First-principles data

Crystal & Space group & Method & Cell volume per atom [Å³ per atom] \\
\hline
hexagonal SbAgSn$_2$Al$_2$ & P-6m2 & DFT (PBE) & 23.1 \\